Calculations on Zr3MoN2 in Imm2 with r2SCAN (remark: doubtful: it includes the strain energy of another functional's geometry) yield a formation energy of -1.12 eV atom⁻¹. Calculations on Ta6CP5 in P2/m with PBEsol yield a formation energy of -0.54 eV atom⁻¹. Calculations on Zr2HfSiO8 in Amm2 with SevenNet-0 (machine-learned potential) yield a formation energy of -3.03 eV atom⁻¹. Calculations on Ca2ZrHfO6 in P4mm with SCAN (remark: doubtful: it includes the strain energy of another functional's geometry) yield a formation energy of -3.59 eV atom⁻¹. Calculations on CdSnF4 in R-3m with rev-vdW-DF2 yield a formation energy of -2.29 eV atom⁻¹. Calculations on BaReSbBi in I4/mmm with MACE-MPA-0 (machine-learned potential) yield a formation energy of -0.01 eV atom⁻¹. With PET-OMAD-S (machine-learned potential), we obtain for GePb3 in P2/m a formation energy of 0.12 eV atom⁻¹. With PET-OMat-S (machine-learned potential), we obtain for ordered Si0.5Sn0.5 in Amm2 a formation energy of 0.35 eV atom⁻¹. Calculations on GaBN2 in P-62m with LDA (remark: doubtful: it includes the strain energy of another functional's geometry) yield a formation energy of -0.78 eV atom⁻¹. With rev-vdW-DF2, we obtain for WTaS3Te in P3m1 a formation energy of -0.83 eV atom⁻¹. Calculations on the thallium sodium chloride TlNaCl2 in P4/mmm with PBE yield a formation energy of -1.36 eV atom⁻¹. With optB88-vdW, we obtain for ordered MoS0.5Se1.5 in P-6m2 (remark: doubtful: it includes the strain energy of another functional's geometry) a formation energy of -0.75 eV atom⁻¹. Calculations on Pb2InAsO6 in P4/mmm with LDA yield a formation energy of -1.45 eV atom⁻¹. Calculations on ordered Ta0.25Nb0.75N in C2/m with r2SCAN yield a formation energy of -1.15 eV atom⁻¹. With PBE, we obtain for the lutetium thallium telluride LuTlTe2 in I4/mcm a formation energy of -0.80 eV atom⁻¹. With LDA, we obtain for PbSnO2Se in I4mm (remark: doubtful: it includes the strain energy of another functional's geometry) a formation energy of -1.12 eV atom⁻¹.